DFT results

| crystal | space group | functional | result |
|---|---|---|---|
| CuC5O2N2H3Br | Pmc2_1, orthorhombic | r²SCAN+rVV10 | plasma frequency ωp 1.45 eV; Fermi velocity vF (rms) 2.91 ×10⁵ m/s; product of resistivity and mean free path 68.6 ×10⁻¹⁶ Ω m²; min. plasma freq. 0.09 eV; largest principal value of ωp 1.90 eV; ρ0λ along the best axis 41.3 ×10⁻¹⁶ Ω m² |
| La[B(OH)4](SO4)·H2O | P-1, triclinic | r²SCAN+rVV10 | m*_DOS (electrons) 26 mₑ; effective density of states for electrons at T = 300 K 3.4e+21 cm^-3; energy of the next conduction band above the lowest one 0.04 eV; hole effective mass 18 mₑ; hole eff. mass (in-plane) 17 mₑ; m*_DOS,h 18 mₑ |
| Ba2SrInO | P4/mmm, tetragonal | r²SCAN+rVV10 | electric field gradient (EFG) Vzz at barium nuclei -9.49 ×10²¹ V/m²; ηQ(Ba) 0.34; magnitude of the Ba quadrupole coupling constant 54.2 MHz; highest Ba NQR frequency 27.6 MHz; electric field gradient (EFG) Vzz at strontium nuclei -12.1 ×10²¹ V/m²; ηQ(Sr) 0.00 |
| Ba3Lu2UO9 | P-3m1, trigonal | r²SCAN | m*_DOS (electrons) 31 mₑ; effective density of states for electrons at T = 300 K 4.4e+21 cm^-3; energy of the next conduction band above the lowest one 0.78 eV; hole effective mass 1.9 mₑ; m*_DOS,h 6.6 mₑ; effective DOS Nv (T = 300 K) 4.3e+20 cm^-3 |
| YScFe2Ge2C | Cm, monoclinic | r²SCAN | single-crystal elastic constant C11 228 GPa; single-crystal elastic constant C12 78.2 GPa; single-crystal elastic constant C13 45.3 GPa; single-crystal elastic constant C22 178 GPa; single-crystal elastic constant C23 96.3 GPa; single-crystal elastic constant C33 187 GPa |
| SrTcH9 | P6_3/mmc, hexagonal | r²SCAN | calculated band-gap energy 3.63 eV |
| BaCaNiF7 | P21/c | HSE | calculated band-gap energy 3.33 eV |
| CoAuF5 | C2/c, monoclinic | HSE | calculated min. direct gap 2.13 eV; calculated band gap including spin-orbit coupling 2.09 eV |
| NaSbSe2 | C2/c | r²SCAN+rVV10 | cell volume per atom 26.4 Å^3/atom |
| NiRhPtAl | I-4m2 | r²SCAN | saturation magnetization 0.32 T; P(EF) -51 % |
| ZrSnBi | P4/nmm, tetragonal | r²SCAN+rVV10 | mean atoms-in-molecules (AIM) basin volume for Zr 16.6 Å^3; mean atoms-in-molecules (AIM) basin volume for Sn 25.4 Å^3; mean atoms-in-molecules (AIM) basin volume for Bi 32.3 Å^3 |
| NiBrCl | Pmn2_1, orthorhombic | r²SCAN+U+rVV10 | m*_DOS,h 4.3 mₑ; effective DOS Nv (T = 300 K) 2.2e+20 cm^-3; energy separation to the next valence band of the same spin 0.04 eV |
| Y(NH3)Br3 | P-1, triclinic | r²SCAN+rVV10 | mean atoms-in-molecules (AIM) basin volume for Y 14.5 Å^3; mean atoms-in-molecules (AIM) basin volume for N 18.1 Å^3; mean atoms-in-molecules (AIM) basin volume for H 4.0 Å^3; mean atoms-in-molecules (AIM) basin volume for Br 40.7 Å^3 |
| Sr2CoNpO6 | P2_1/c, monoclinic | r²SCAN+U | avg. Bader charge (Sr) 1.63 e; avg. Bader charge (Co) 1.44 e; avg. Bader charge (Np) 2.71 e; avg. Bader charge (O) -1.24 e |
| BiMgS2Cl | C2/m | r²SCAN | cell volume per atom 23.1 Å^3/atom |
| Li3BP2O8 | P-1, triclinic | r²SCAN | r2SCAN gap without SOC 7.09 eV |
| CsPaPt2Sb2 | P-3m1 | r²SCAN+rVV10 | mean atoms-in-molecules (AIM) basin volume for Cs 39.0 Å^3; mean atoms-in-molecules (AIM) basin volume for Pa 19.9 Å^3; mean atoms-in-molecules (AIM) basin volume for Pt 26.4 Å^3; mean atoms-in-molecules (AIM) basin volume for Sb 30.1 Å^3 |
| Ga2Ti2O7 | P21/c | r²SCAN | hole effective mass mh* at 34° from [001] 0.94 mₑ; hole mass along the b-axis 2.0 mₑ; effective hole mass along a direction tilted 34° from the normal to the b–c plane 8.5 mₑ |
| BaGaAs | Cm, monoclinic | r²SCAN+rVV10 | electron effective mass along [010] 0.35 mₑ; me* (2° from a*) 0.70 mₑ; electron effective mass at 2° from the c axis 1.6 mₑ |
| Y8SbTe4Se3 | R-3m | r²SCAN+rVV10 | calculated band gap including spin-orbit coupling 0.00 eV |
| Y2Fe15Al2 | R-3m, rhombohedral | r²SCAN | N_4d(EF) of Y in states/(eV·Y atom) 0.44; N_3d(EF) of Fe in states/(eV·Fe atom) 0.53; N_3p(EF) of Al in states/(eV·Al atom) 0.28 |
| Sr3GdSb3 | Cc, monoclinic | r²SCAN+rVV10 | mean atoms-in-molecules (AIM) basin volume for Sr 20.9 Å^3; mean atoms-in-molecules (AIM) basin volume for Gd 21.4 Å^3; mean atoms-in-molecules (AIM) basin volume for Sb 49.6 Å^3 |
| La2CoCu2 | C2/m, monoclinic | r²SCAN | maximum sphere-projected spin moment 1.43 μ_B |
| Nb2SeS3 | R-3m, rhombohedral | r²SCAN+rVV10 | N_4d(EF) of Nb in states/(eV·Nb atom) 1.19; N_4p(EF) of Se in states/(eV·Se atom) 0.23; N_3p(EF) of S in states/(eV·S atom) 0.22 |